DFT results

[r2SCAN] KPt2 [Fd-3m]: flat-surface solar absorptance = 37 %, localised surface plasmon Q factor (−ε_1/ε_2) for 633 nm light = 0.23, optical reflectivity at a wavelength of 633 nm = 65 %, luminous transmittance in daylight (10 nm film) = 19 %, reflectance difference between polarizations at 633 nm = 0 points, middle principal plasma frequency normalised by the highest = 1
[HSE06] Li11Si6As5Te22 [C2]: computed E_g (direct) = 1.64 eV
[HSE06] La2HgO2S2 [P42/nmc]: computed VBM–CBM gap = 2.66 eV
[r2SCAN+D3] (HF)2(NF3) [Cm]: volumetric mass density = 1.72 g/cm^3, signed distance to the hull of all other phases (positive above) = 21 meV/atom